the gas-phase dissociative electron attachment e⁻ + Mo(O)H2 → MoH2 + O⁻ by r2SCAN-D4//ωB97X-D3(BJ) (remark: not checked against measurements) → thermochemical onset at 0 K 4.96 eV
gas-phase dissociative electron attachment e⁻ + Ge(OH)(Me-amd) → Ge(OH)⁻ + Me-amd, Me-amd: N,N'-dimethylacetamidinato by B2GP-PLYP-D3(BJ)//ωB97X-D3(BJ) (remark: not checked against measurements) → thermochemical onset at 0 K 3.29 eV
gas-phase dissociative ionization e⁻ + Hf(NEt2)2 → Hf(NEt2) + NEt2⁺ (rearranged) + 2 e⁻ by ωB97M-V//ωB97X-D3(BJ) (remark: not checked against measurements) → thermochemical onset at 0 K 8.82 eV
gas-phase dissociative electron attachment e⁻ + GeH3Me → GeH2Me⁻ + H by B2GP-PLYP-D3(BJ)//ωB97X-D3(BJ) (remark: not checked against measurements) → thermochemical onset at 0 K 2.21 eV
the gas-phase dissociative ionization e⁻ + SnCl4(SMe2) → SnCl3(SMe2) + Cl⁺ + 2 e⁻ by PBE0-D3(BJ)//ωB97X-D3(BJ) (remark: not checked against measurements) → thermochemical onset at 0 K 16.29 eV
dissociative (e,2e) ionization of gas-phase Ni(CO)2(N2) to N2⁺ and neutral Ni(CO)2 by B2GP-PLYP-D3(BJ)//ωB97X-D3(BJ) (remark: not checked against measurements) → thermochemical onset at 0 K 16.48 eV
the gas-phase dissociative electron attachment e⁻ + SiCpH2 → SiCpH + H⁻ by r2SCAN-D4//ωB97X-D3(BJ) (remark: not checked against measurements) → thermochemical onset at 0 K 1.67 eV
gas-phase dissociative electron attachment e⁻ + W(CO)5(CNMe) → W(CO)4(CNMe)⁻ + CO, CNMe: methyl isocyanide by r2SCAN-D4//ωB97X-D3(BJ) (remark: not checked against measurements) → thermochemical onset at 0 K 0.13 eV